DFT results

BeMg₃O₄ (Cm, #8) was studied in DFT-PBEsol, where its one-third of the trace of the high-frequency dielectric tensor equals 3.080 and its mean long-wavelength refractive index equals 1.755.
Within DFT-PBEsol, BaMgIn3 (I-4m2) (+1% biaxial strain in the (001) plane, other dimensions held) is found to have an electronic density of states near the Fermi level (within about 0.2 eV) of 0.339 states/eV per atom, a ΔE vs. the undeformed cell of 1.628 meV atom⁻¹ and an average in-plane stress (σxx + σyy)/2 (tensile > 0) of 0.862 GPa.
ordered ScAl₀.₅Ga₀.₅ (Amm2, #38) was studied in DFT-HSE06, where its electronic density of states near the Fermi level (within about 0.4 eV) equals 0.667 states/eV per atom and its ω_max(Γ) of the simulation cell equals 336.3 cm^-1.
HfSSe (P3m1, #156) was studied in evGW@r2SCAN, where its theoretical band gap equals 1.96 eV.
Hf₂MgSn (P4/mmm, #123) was studied in DFT-r2SCAN (remark: without LO-TO splitting), where its maximum zone-center phonon frequency (no LO-TO splitting) equals 268 cm^-1.
Within DFT-PBEsol, BaCF (C2/m, #12) is found to have a static εr of 9.0.
Within DFT-r2SCAN, CKN₄Na₃Si (Cm, #8) is found to have a one-third of the trace of the high-frequency dielectric tensor of 3.143 and a mean long-wavelength refractive index of 1.773.
FeLaO₆Sr₂ (Fm3̄m, #225) was studied in EV93 (remark: not the ground state; doubtful), where its hole conductivity effective mass (directional harmonic mean) equals 1.909 m_e.
Within AK13, As₄BeCdSn₂ (I4̄, #82) is found to have an electron band mass of 0.09 m_e.
Within DFT-PBEsol, Ga₂N₄ScY (P4/mmm, #123) is found to have a lowest Γ-point phonon frequency excluding acoustic modes (imaginary reported as negative) of -197.7 cm^-1.
BiCl₆InRb₂ (R3, #146) was studied in DFT-HSE06, where its unit-cell edge length a equals 7.932 Å, its c equals 20.04 Å, its D_calc equals 3.228 g/cm^3, its avg. NN distance rNN equals 2.883 Å and its mean Cl NN distance equals 2.725 Å.
Within HISS, AsMgScY₂ (P4/mmm, #123) is found to have an electronic density of states near the Fermi level (within about 0.2 eV) of 0.670 states/eV per atom, an isotropic shear modulus μ (Hill approximation) of 38.87 GPa, a Hill Young's modulus EH of 95.47 GPa, a single-crystal elastic constant C11 of 146.1 GPa, a single-crystal elastic constant C12 of 9.50 GPa and a single-crystal elastic constant C13 of 18.68 GPa.
Within DFT-HSE06, CdNiC2O6 (R-3) (+2% biaxial strain in the (0001) plane) is found to have a volume per atom of 10.4 Å³ per atom.
ordered Cd₀.₆Zn₀.₄Te (R3m, #160) (+3% uniaxial strain along [11-20], other dimensions held) was studied in DFT-HSE06, where its lowest Γ-point phonon frequency excluding acoustic modes (imaginary reported as negative) equals 24.32 cm^-1.
ordered Sn₀.₁₂₅Si₀.₈₇₅ (Cm, #8) (-1.6% biaxial strain in the (001) plane) was studied in DFT-PBEsol, where its volume per atom equals 21.1 Å³ per atom.
Within DFT-HSE06, GeO₈SiTi₂ (I4̄m2, #119) is found to have a lowest Γ-point phonon frequency excluding acoustic modes (imaginary reported as negative) of 114.8 cm^-1.
Within DFT-r2SCAN, InTi₂W (P4/mmm, #123) (+3% uniaxial strain along [110], other dimensions held) (remark: without LO-TO splitting) is found to have a maximum zone-center phonon frequency (no LO-TO splitting) of 287 cm^-1.
Within RS-DDH, Ag₂AuCl₆Rb₃ (C2/m, #12) is found to have a theoretical lowest direct band-gap energy E_dir of 7.225 eV.
Within DFT-PBEsol, MgSe₃TeZn₃ (P3m1, #156) (remark: without LO-TO splitting) is found to have a maximum zone-center phonon frequency (no LO-TO splitting) of 302 cm^-1.
SnSiGe2 (P-4m2) (at 0.5 GPa) was studied in MS2, where its theoretical band gap equals 0.40 eV.
Within DFT-PBEsol, ordered Sc₀.₅In₀.₅N (P3m1, #156) is found to have an isotropic shear modulus μ (Hill approximation) of 47.11 GPa, a Hill Young's modulus EH of 127.0 GPa, a single-crystal elastic constant C11 of 225.8 GPa, a single-crystal elastic constant C12 of 125.1 GPa and a single-crystal elastic constant C13 of 107.1 GPa.
Within DFT (LDA), Mg₅OSe₄ (I4̄m2, #119) is found to have a hole conductivity effective mass (directional harmonic mean) of 1.419 m_e.
Within DFT-PBEsol, NaScTe₂ (R3m, #160) (remark: doubtful) is found to have a hole conductivity effective mass (directional harmonic mean) of 0.276 m_e.
Within vdW-DF-cx, FePdNi4 (F-43m) is found to have a volume per atom of 11.6 Å³ per atom.